Calculated properties

formula	symmetry	case	functional	electron affinity [eV]
(100)-oriented Sc₂GaAl₃N₆ surface	C2/m	9.1 Å film	DFT-PBE	3.02